When Hf2Ti2VN5 (R-3m) (-4.5% uniaxial strain along [11-20], other dimensions held) is calculated with PBE, the calculated band gap is 0.00 eV. We ran r²SCAN+rVV10 on AlB3N4 (Imm2) (at a pressure of 4 GPa) and found that its calculated band gap is 2.74 eV. We ran rVV10 on AlB2N3 (R32) (at a pressure of 0.5 GPa) and found that its calculated band gap is 2.21 eV. We ran PBEsol on NaBr (F-43m) and found that its calculated band gap is 4.15 eV. As measured, NaBr (Fm-3m) has a band gap of 7.7 eV (single crystal).